{"formula": "quartz (SiO2)", "sg": "P3221", "case": "H interstitial defect neighboring Si-site Ge, charge 0, spin 1/2, about C1 symmetry, nucleus: O with 2 Si at 1.61 to 1.62 Å, 3.25 Å from the atom with the most spin", "xc": "HSE06", "remark": "this charge is never the stable one", "atomic p spin population ρp (PAW sphere) [electrons]": 0.005}